| compound | system | method | remark | O 1s binding energy shift without final-state effects, relative to the O average in the defect-free film [eV] | initial-state chemical shift of the O 1s XPS binding energy from the same atom's defect-free value [eV] |
|---|---|---|---|---|---|
| amorphous InGaZnO4 quenched at 270 K/ps | O atom (bonded to 2 Ga and 1 Zn; 2.58 Å from the defect) at an O vacancy (charge +2; the missing O was bonded to 2 In and 1 Ga; nearest metals Ga at 1.9 Å, In at 2.4 Å, In at 2.6 Å, Ga at 3.5 Å and Ga at 3.5 Å) | DFT-r2SCAN | not checked against measurements; a learned potential made the glass; without the cell's charged background, about 0.2 eV higher per unit of positive charge; with the core hole its sign may differ | 0.27 | 0.15 |